Calculated properties

We ran r2SCAN+rVV10 shifted to the HSE06 gap on monoclinic Rb₃Sm₂YTe₆ [C2/m] and found that its RI (long-wavelength limit) is 2.47, its high-frequency relative permittivity is 6.10, its n(589 nm) is 2.77, its double refraction at long wavelengths is 0.157, its Δn(589 nm) is 0.287 and its photon energy at which the direct absorption coefficient reaches 1 μm⁻¹ is 2.79 eV.